Q: What does PBEsol on rescaled r²SCAN geometries give for an additional Ar atom in a-WSi2 (in one cell, at the highest saddle of the easiest endless path, with nearby atoms W 2.59, Si 2.61, Si 2.62, Si 2.65, Si 2.70, W 3.21, W 3.32 Å away, without zero-point energy) (remark: not checked against measurements; a site's energy may be too low, if the glass itself settled; a most stable site has a host atom moved to another place, and a lower one may have been missed; for H in metallic glasses such barriers are mostly above the measured ones; a learned potential made the glass)?
A: The activation energy of diffusion is 4.98 eV.

Task: estimate the transition-state theory on rev-vdW-DF2 with r²SCAN+rVV10's prefactor result for a single Mn adatom on bare wurtzite ZnO(10-10) (remark: the same calculation in r2SCAN+rVV10 missed its lab check on barriers; the adatom is metastable, as it's lower once it enters or rearranges the surface).
Answer: rate per path of hopping in the second easiest direction (25 °C) 6.7e-14 s⁻¹, rate per path of hopping in the second easiest direction (100 °C) 1.4e-08 s⁻¹, rate per path of hopping in the second easiest direction (250 °C) 0.015 s⁻¹ and rate per path of hopping in the second easiest direction (400 °C) 35 s⁻¹

Q: What does r²SCAN+rVV10//rev-vdW-DF2 give for the reaction AlH2(Me-amd)* → AlH(Me-amd)* + H* on Al/Cu-terminated θ-CuAl2(101) (Me-amd: N,N'-dimethylacetamidinate) (remark: this method puts whole depositions too far uphill)?
A: The reaction energy (each species adsorbed separately) is -0.33 eV.

Q: What does rev-vdW-DF2//r²SCAN+rVV10 give for the reaction O-GaCl2* + H2O → O-GaCl(OH)* + HCl (co-reactant's ligand exchange; following O-H* + GaCl3 → O-GaCl2* + HCl; the grafted Ga is bonded to one O and one OH of the surface) on bixbyite In2O3(111) ALD starting surface with 3.4 bridging hydroxyls (OH) per nm² (1.78 nm² cell) (remark: r2SCAN+rVV10 missed its lab check on barriers; a lower path may exist; the barrier may be largely the molecule's release from another site)?
A: The activation barrier (from the adsorbed state) is 1.25 eV, the transition-state energy (relative to the separated reactants) is 0.30 eV, the reverse barrier (from an intermediate) is 0.17 eV and the overall barrier (largest rise from any state to a later one, desorption included) is 1.54 eV.

Q: What does HSE06 on r²SCAN geometries give for an O atom (bonded to 1 In and 2 Ga; 3.24 Å from the defect) at an O vacancy (charge 0; the missing O was bonded to 1 In and 2 Ga; nearest metals In at 1.7 Å, Ga at 1.8 Å, Ga at 2.8 Å, Ga at 3.1 Å and In at 3.3 Å) in In-Ga-O in the amorphous phase (In:Ga at. ratio 1:2) (remark: such values missed their lab check; a learned potential made the glass; includes a lasting rearrangement of the glass)?
A: The quadrupole coupling C_Q of ¹⁷O is 5.30 MHz.

Q: What does HSE06 ΔSCF on r²SCAN+rVV10 geometries give for a surface Zr atom (bonded to 6 O, and to O of the adsorbate; 1.1 Å below the adsorbate-free surface's top heavy atom) beside reacted acetic acid (split into C2H3O2 (on Zr) and H (on O)) on hydroxylated monoclinic ZrO2(001), with 7.5 bridging OH per nm² (coverage 0.93 per nm²) (remark: its lab check passed, but had no case like this; other products may be lower; less sure for a transition metal in a compound)?
A: The core-level Zr 3d5/2 binding-energy shift (relative to the substrate's own line) is 0.38 eV.

Q: What does LC-ωPBE give for a Si dangling bond (backed by three Si, a model of the Pb1 centre) near the interface of Si(001) surface covered with Si4O5N2 (1.0 Å into the Si from interface 2, total charge 0, reaction: Si• + H2 → Si-H + H) (remark: one path at one site in one model; the same calculation in HSE06 missed its lab check)?
A: The reaction energy from separated reactants to separated products is 1.07 eV.

Task: estimate the HSE result for the Cr–Al complex (Cr_i–Al_Si) in diamond cubic Si (in its lowest form at each charge).
Answer: transition level above the valence band top at a hydrostatic volume change of -1.5% (+1/0) 0.290 eV, transition level above the valence band top at a hydrostatic volume change of +1.5% (+1/0) 0.284 eV, transition level above the valence band top at -2% biaxial strain in the (001) plane in the most favourable orientation (+1/0) 0.280 eV, transition level above the valence band top at +2% biaxial strain in the (001) plane in the most favourable orientation (+1/0) 0.179 eV, transition level above the valence band top at -1% strain under uniaxial stress along [110] in the most favourable orientation (+1/0) 0.247 eV and transition level above the valence band top at +1% strain under uniaxial stress along [110] in the most favourable orientation (+1/0) 0.263 eV

Q: What does r²SCAN give for a Ga atom (with a share of the trapped electrons; neighbours O at 1.84, 1.87 and 1.90 Å; nearest metal Zn at 2.45 Å; 2.87 Å from the defect) at an O vacancy holding one H (charge -1; as H on metal; the missing O was bonded to 2 In and 2 Zn; nearest metals In at 2.2 Å, In at 2.3 Å, Zn at 2.4 Å, Ga at 2.9 Å and Zn at 3.0 Å) in amorphous In-Ga-Zn oxide (In:Ga:Zn = 2:1:3) (remark: a learned potential made the glass; it may ionize in a larger cell; metals trap two of the electrons, and in HSE06 such forms are almost never as stable as charge +1)?
A: The gain of s electrons in the atom's sphere (relative to the same atom without the defect) is 0.10.

Task: estimate the RPBE//rev-vdW-DF2 result for SiH3N(CH3)2* → SiH2N(CH3)2* + H* on F-precovered, Si-terminated TaSi2(10-12) (15.7 F/nm²) (1.53 nm² cell) (remark: the surface itself rearranges; the layer rearranges into a lower form than its reference; it may split as it lands; the layer has a lower arrangement that the search missed; the barrier may be too high, as the path starts above the reactants' lowest state; counts from the reactant's rearranged layer; the top may be too high, as its layer is in a higher form than the reactant's; the search may have missed a lower arrangement of the layer; may include a further rebuilding of the surface).
Answer: activation barrier from the adsorbed reactant 1.62 eV

Q: What does CCSD(T)//ωB97X-D3(BJ) give for the gas-phase dissociative ionization e⁻ + ZnEt2(AsH3) → ZnEt(AsH3) + C2H5⁺ + 2 e⁻ (remark: not checked against measurements)?
A: The thermochemical threshold energy at 0 K is 11.06 eV.

Task: estimate the r²SCAN+rVV10 result for the reaction SiH2Br2(g) → SiH2Br* + Br* (dissociative adsorption) at two bonded surface atoms (bare Ge and bare Ge) on H/Ge(110) surface, H-covered everywhere but the reaction site (1.36 nm² cell).
Answer: length of the new Si-Ge bond in the product 2.40 Å and length of the new Br-Ge bond in the product 2.36 Å